Calculated properties

Task: estimate the LAK result for RuV3Nb2 (#65) (remark: doubtful: it includes the strain energy of another functional's geometry).
Answer: mixing energy relative to Nb5Ru and V5Ru in the Cmmm structure 65.74 meV/atom